{"compound": "PbAt2", "system": "nanosheet, two layers, turned 180°, At over a deeper At", "method": "HSE12", "calculated lowest direct bandgap [eV]": 2.772}
{"compound": "InAl2GaAs2Sb2", "space_group": "P1, No. 1", "method": "PET-OMat-S (machine-learned potential)", "K0 [GPa]": 51}
{"compound": "LuScMn2Ru2Si4", "space_group": "C222, No. 21", "method": "r²SCAN", "magnetic moment per atom [μ_B/atom]": 0.56}
{"compound": "V2Pd", "space_group": "P4/nmm, No. 129", "method": "GGA-PBEsol", "remark": "doubtful: two programs disagree under PBEsol", "n(589 nm)": 3.548, "extinction coefficient at 589 nm": 4.339, "n(193 nm)": 0.951}